Calculated properties

| compound | system | theory | remark | result |
|---|---|---|---|---|
| amorphous InGaZnO_x (In/Ga/Zn molar ratio 1/2/1) | Ga atom (with a share of the trapped electrons; neighbours O at 1.85, 1.85 and 1.95 Å; nearest metal In at 2.71 Å; 2.54 Å from the defect) at an O vacancy holding one H (charge -1; as H on metal; the missing O was bonded to 1 In and 2 Ga; nearest metals Ga at 1.9 Å, In at 2.0 Å, Ga at 2.5 Å, Zn at 2.7 Å and In at 3.1 Å) | r²SCAN ΔSCF | not checked against measurements; a learned potential made the glass; metals trap two of the electrons, and in HSE06 such forms are almost never as stable as charge +1; includes a lasting rearrangement of the glass; without the cell's charged background, about 0.2 eV higher per unit of positive charge | core-level Ga 2p binding-energy shift (relative to its element's mean in the defect-free film) -0.68 eV |
| clean Mo(110) | band of the rock of CH3 bonded to Si (mixed with the rock of CH3 bonded to Mo and Si; the lower in wavenumber of 2 such; one mode per cell) at the reacting site after the step SiMe3(NMe2) → SiMe3* + NMe2*, cell area 1.1 nm² | DFT-PBEsol | not checked against measurements; the product may have lower forms | infrared intensity (per cell, field normal to the surface) 1.3 km/mol |
| amorphous Ga-Zn mixed oxide with a molar Ga-to-Zn ratio of 1:2 | O atom (neighbours Ga at 1.83 Å (which has 4 O), Ga at 1.99 Å (5 O), Zn at 2.05 Å (4 O), Zn at 2.43 Å (5 O)), no defects, quench #6 | HSE06 ΔSCF on r²SCAN geometries | not checked against measurements; a learned potential made the glass | core-level O 1s binding-energy shift (relative to its element's mean in the defect-free film) -0.17 eV |
| the gas-phase abstraction Ti(N(CH3)2)2Cl2 + SiCl3 → Ti(N(CH3)2)2Cl + SiCl4 | - | ωB97X-D3(BJ) | - | Ti-Cl distance (reacting bond in the first reactant) 2.23 Å; Ti-Cl Mayer bond order (reacting bond in the first reactant) 1.03; Hirshfeld charge on the Ti in the first reactant 0.45 e |